{"formula": "mono-Cl-terminated Si(100)-(2×1) (one Cl bonded to each dimer atom)", "case": "etch step (*Si)GeCl3 + HCl(g) → *SiH + GeCl4(g) (HCl breaking the last Ge-Si back bond; once the site has reacted with 2 Cl2; Ge in place of the reacting Si atom), 1.18 nm² slab cell", "xc": "rev-vdW-DF2//r2SCAN+rVV10", "remark": "r2SCAN+rVV10 missed its lab check on barriers; includes the strain of a crowded layer", "activation energy from an intermediate [eV]": 0.60, "transition-state energy relative to the separated reactants [eV]": 0.11, "reverse barrier from the adsorbed products [eV]": 2.39}
{"formula": "hydroxylated α-cristobalite SiO₂(101) (4.9 OH/nm², single silanols)", "case": "etch step (*O)3SiF + HCl(g) + H2O(g) → (*O)2SiClF + *OH + H2O(g) (HCl breaking the Si-O back bond, with H2O as the proton's relay), A_cell = 1.63 nm²", "xc": "RPBE//r2SCAN+rVV10", "remark": "r2SCAN+rVV10 missed its lab check on barriers; a lower adsorbed state, with the proton already passed, may exist", "intrinsic activation barrier (referenced to the adsorbed reactants) [eV]": 1.92}